Calculated properties

formula & case & functional & remark & mean length of the stretching bonds [Å] & Cartesian force constant between the bond's two atoms (along the bond) [eV/Å²] & hydrogen-bond length from H to O [Å] \\
\hline
hydroxylated α-cristobalite SiO$_2$(101) (single silanols, 4.9 OH/nm²) & band of the O-H stretch of hydrogen-bonded OH bonded to Si (one mode per cell) at the reacting site after the step O-H* + Hf(MeCp)2Me(OMe) → O-Hf(MeCp)Me(OMe)* + MeCpH, computational cell 1.6 nm² in area & r2SCAN+rVV10 & the product may have lower forms & 0.987 & 37.4 & 1.70 \\